Simulation summary

Compound  System  Theory  Remark  BE(Zr 3d5/2) relative to E_vac of the surface prior to adsorption (single-line experimental calibration) [eV]
hydroxylated m-ZrO₂(-111) slab with 4.5 bridge-bonded OH per nm² of surface  surface Zr atom (bonded to 6 O, and to 2 O of the adsorbate; 1.1 Å below the adsorbate-free surface's top heavy atom) beside reacted acetylacetone (enol) (split into C5H7O2 (on Zr) and H (on O)), areal coverage of 0.75 per square nanometer  r²SCAN ΔSCF on r²SCAN+rVV10 geometries  its lab check passed, but had no case like this; its calibration, in a metal, may not carry over; other products may be lower; less sure for a transition metal in a compound  186.56
a-InGaZnO₄ (6.9 OH/nm²)  Zr atom (bonded to 4 N, and to O of the surface) of intact adsorbed Zr(NMe2)4, areal coverage of 0.86 per square nanometer  PBEsol ΔSCF on r²SCAN+rVV10 geometries  its lab check passed, but had no case like this; one small patch, and a learned potential made the glass; the surface is metastable, as it has a lower form; its calibration, in a metal, may not carry over; at best metastable, as a reacted form is lower; less sure for a transition metal in a compound  185.08
α-quartz SiO₂(0001) with a geminal silanol density of 9.7 nm⁻²  Zr atom (in C12H33N4Zr; bonded to 4 N, and to O of the surface) of reacted Zr(NEtMe)4 (turned into C12H33N4Zr (with H from the slab, on O)), areal coverage of 0.70 per square nanometer  HSE06 ΔSCF on r²SCAN+rVV10 geometries  its lab check passed, but had no case like this; its calibration, in a metal, may not carry over; other products may be lower; less sure for a transition metal in a compound  185.71